First-principles data

Compound & Space group & Method & N(EF) with SOC [per eV per atom] & Cohesive energy with SOC [eV per atom] \\
\hline
CaIr2Si2 & P4/nmm & r2SCAN & 0.39 & 5.79 \\